Computed values

Task: estimate the r2SCAN result for the O atom (of those within 4 Å) whose 1s level changes most at an O vacancy holding one H (charge +1) in InGaZnO4 in a low-density amorphous state at 4.75 g/cm³ (remark: such values missed their lab check; a learned potential made the glass; some sites include a lasting rearrangement of the glass).
Answer: mean absolute nuclear quadrupole coupling constant C_Q of oxygen-17 across 23 sites 3.98 MHz, smallest magnitude of C_Q = e²qQ/h for ¹⁷O among 23 sites 1.66 MHz, maximum magnitude of the ¹⁷O quadrupolar coupling constant C_Q over 23 sites 5.92 MHz, SD (1σ) of abs(C_Q) for ¹⁷O over 23 sites 1.44 MHz, unsigned ¹⁷O QCC (C_Q), avg. of the 3 O(2 In, 1 Ga) sites 5.50 MHz and size of the quadrupole coupling C_Q of ¹⁷O (mean over the 3 sites where it's bonded to 2 In, 1 Ga and 1 Zn) 2.92 MHz